Calculated properties

cubic SrTiO3, -2.4% biaxial strain in the (110) plane
functional: rigid-ion Morse (force field)
energy relative to the unstrained cell: 16.26 meV/atom
mean in-plane stress, positive in tension: -9.324 GPa

thenardite-type Ag2SO4, -3% biaxial strain in the (100) plane
functional: DFT-r2SCAN
energy relative to the unstrained cell: 5.842 meV/atom
mean in-plane stress, positive in tension: -2.005 GPa

ordered Zr0.5Ti0.5N (#166), +1.6% biaxial strain in the (0001) plane, other dimensions held
functional: SevenNet-l3i5 (machine-learned potential)
energy relative to the unstrained cell: 9.900 meV/atom
mean in-plane stress, positive in tension: 8.765 GPa

ordered Ge0.5Si2.5N4 (#82), -1.5% biaxial strain in the (001) plane
functional: SevenNet-l3i5 (machine-learned potential)
energy relative to the unstrained cell: 4.832 meV/atom
mean in-plane stress, positive in tension: -5.133 GPa

RuGe (#221), +2.4% uniaxial strain along [001]
functional: DFT-PBEsol
energy relative to the unstrained cell: 8.436 meV/atom
uniaxial stress, positive in tension: 8.378 GPa

wurtzite AlAs (#186), +2% biaxial strain in the (0001) plane
functional: revPBE+D3(BJ)
energy relative to the unstrained cell: 9.251 meV/atom
mean in-plane stress, positive in tension: 3.261 GPa

Zn2AsI (R3m), +1% biaxial strain in the (0001) plane
functional: PET-OMat-S (machine-learned potential)
remark: doubtful: it relaxed to a cell whose proportions differ from the given one's by over 8%
energy relative to the unstrained cell: 1.827 meV/atom
mean in-plane stress, positive in tension: 0.923 GPa

Pb2Zn3P2O2 (#139), -3.6% uniaxial strain along [100]
functional: PBE+D3(BJ)
energy relative to the unstrained cell: 8.576 meV/atom
uniaxial stress, positive in tension: -4.723 GPa